DFT results

## BiS₆Sb₃ (space group P2₁/m, no. 11)
r2SCAN+rVV10 results
formation energy: -0.33 eV/atom

## GeTe₈V₄ (space group F4̄3m, no. 216)
r2SCAN+rVV10 results
formation energy: -0.45 eV/atom

## LiO₄PSr (space group P6₁, no. 169)
r2SCAN meta-GGA results
formation energy: -2.93 eV/atom

## Pd₃S₈V₂ (space group P3̄m1, no. 164)
r2SCAN+rVV10 results
formation energy: -0.66 eV/atom

## Ba3FeN3 (space group P63/m)
r2SCAN meta-GGA results
formation energy: -0.74 eV/atom

## alpha-BaF₆Zr
r2SCAN meta-GGA results
formation energy: -4.17 eV/atom

## BeCdSe₂ (space group I4̄2d, no. 122)
r2SCAN meta-GGA results
formation energy: -0.82 eV/atom

## Bi2RuO6 (space group P42/mnm)
r2SCAN meta-GGA results
formation energy: -1.10 eV/atom